DFT results

According to DFT (PBEsol), cubic V-Ru-Os-Ga compound VRuOsGa (F-43m) has an intrinsic resistivity at 300 K of 22.2 micro-ohm cm. According to r2SCAN meta-GGA, monoclinic ThBeB<sub>2</sub>O<sub>6</sub> (P2<sub>1</sub>) has a magnetic moment per atom of 0.00 μB per atom.